Compound  Space group  System  Theory  Remark  Result
Ti4PtSe10  P-3m1  -  GFN1-xTB (tight binding)  -  D(E) averaged from about 0.4 eV below to about 0.4 eV above EF 1.572 states/eV per atom
Ru7Si2O12  C2/c, monoclinic  -  r2SCAN  doubtful: two programs disagree under PBEsol  D(E) averaged from about 0.4 eV below to about 0.4 eV above EF 0.435 states/eV per atom
HfZr6In  Cmmm, orthorhombic  P4/mmm order  r²SCAN+SOC  -  D(E) averaged from about 0.4 eV below to about 0.4 eV above EF 1.143 states/eV per atom
WSTe  F-43m, cubic  -  HSE06  -  D(E) averaged from about 0.4 eV below to about 0.4 eV above EF 0.546 states/eV per atom
TaTi5Fe4Cu2  I4/mmm, tetragonal  -  r2SCAN  doubtful: the average over energy may be far from the value at the Fermi level itself, and can even change the other way  D(E) averaged from about 0.4 eV below to about 0.4 eV above EF 0.743 states/eV per atom
WSn3S4Te4  P-6m2  on the lattice of WMo3S4Te4  r²SCAN+rVV10  -  D(E) averaged from about 0.4 eV below to about 0.4 eV above EF 0.408 states/eV per atom
Na2FeH4  Fmmm, orthorhombic  spins 120° spiral  r2SCAN  -  D(E) averaged from about 0.4 eV below to about 0.4 eV above EF 0.142 states/eV per atom; maximum spin magnetic moment on a single atom 1.263 μ_B
BaPbUCoO6  P4/nmm, tetragonal  -  PBEsol  doubtful  D(E) averaged from about 0.4 eV below to about 0.4 eV above EF 0.617 states/eV per atom; spin polarization ratio near the Fermi energy -28.90 %; relative energy vs. F-43m ordering 37.36 meV per atom
ZrNbCu2Sn4  Cm, monoclinic  -  r2SCAN  -  D(E) averaged from about 0.4 eV below to about 0.4 eV above EF 0.309 states/eV per atom; relative energy vs. P4mm ordering -1.501 meV per atom
PtSn4  P3121, trigonal  -  r²SCAN+rVV10  -  D(E) averaged from about 0.4 eV below to about 0.4 eV above EF 0.367 states/eV per atom
V8CrFe3  C2/m, monoclinic  on the lattice of V8CrW3  r2SCAN  doubtful: the cells may be in different spin or electronic states, so their differences needn't come from the stated change  D(E) averaged from about 0.4 eV below to about 0.4 eV above EF 1.059 states/eV per atom; spin polarization ratio near the Fermi energy 23.20 %; maximum spin magnetic moment on a single atom 2.390 μ_B
SnPt4S7Se3  P3m1, trigonal  at 6 GPa  GFN1-xTB (tight binding)  -  D(E) averaged from about 0.4 eV below to about 0.4 eV above EF 0.223 states/eV per atom